First-principles data

AlGa<sub>2</sub>In<sub>3</sub>S<sub>6</sub>, 2D sheet | PBEsol (remark: doubtful) | EA 4.47 eV
zinc-blende InSb in F-43m, (110) surface, 11.4 Å film | HSE06 | EA 3.73 eV [observed: electron affinity = 4.59 eV (single crystal, (110) face, photoelectric threshold minus gap)]
(0001) β-silicon nitride surface, 4.4 Å film | PBEsol | EA 4.73 eV [observed: Si3N4 (amorphous): electron affinity = 2.1 eV]
Pb2OFCl in Cmme, (110) surface, 5.3 Å film | PBE | EA 2.46 eV
Ge<sub>2</sub>HSi, 2D sheet, with F for the outermost H | WC | EA 6.17 eV
BiGeSbTe₄, 2D sheet | optB88-vdW | EA 4.35 eV
Ga2AlN3 in P3m1, (11-20) surface, 9.5 Å film | HSE06@PBE | EA 3.45 eV
(110) chalcopyrite copper gallium diselenide surface, 3.9 Å film | PBE | EA 3.57 eV [observed: CuGaSe2 (I-42d): electron affinity = 4 eV]
(010) Cd<sub>2</sub>Hg<sub>3</sub>Se<sub>2</sub>Te<sub>3</sub> surface in Cm, 9.2 Å film | r2SCAN+rVV10 | EA 4.30 eV
LiSbO2 in P4mm, sheet, 3 layers | rVV10 (remark: doubtful) | EA 3.53 eV
α-quartz SiO2 in P3221, (0001) surface, 5.5 Å film | PBE+D3(BJ) | EA 4.81 eV [observed: SiO2 (phase not stated): electron affinity = 0.9 eV]
(001) HfO<sub>4</sub>W surface in P2<sub>1</sub>/c, 5.1 Å film | LDA | EA 3.84 eV
(110) InN<sub>3</sub>Sc<sub>2</sub> surface in I4/mmm, 4.6 Å film | PBE | EA 3.14 eV
tin (Sn) in P6<sub>3</sub>/mmc, (0001) surface, 3.8 Å film, hydrogen-capped | rVV10 | EA 4.67 eV
gallium(II) sulfide (GaS) in R-3m, 2D sheet, 1 layer | vdW-DF-C09 | EA 3.50 eV
TiHf2S6, sheet | PBEsol | EA 5.58 eV
1T-SSeSn, 2D sheet, 3 layers | PBE+D3(BJ) (remark: doubtful) | EA 5.72 eV
GeSiO4 in Cmmm, (100) surface, 9.1 Å film | PBEsol | EA 5.25 eV
(110) cubic lithium sulfide surface, 4.0 Å film | RPBE | EA 0.64 eV
ZrTiO4 in I-4m2, (100) surface, 3.9 Å film | HSE03 | EA 3.06 eV
rucklidgeite (Bi<sub>2</sub>PbTe<sub>4</sub>), 2D sheet, 2 layers | PBE | EA 4.47 eV
CdSnSeTe in R3m, (11-20) surface, 6.4 Å film | LDA | EA 3.82 eV
HfS<sub>8</sub>Sn<sub>2</sub>Zr in Pm, 2D sheet, 1 layer | r2SCAN+D3(BJ) | EA 5.26 eV
Li2NbBiO6 in R-3, (11-20) surface, 5.3 Å film | PBE | EA 5.68 eV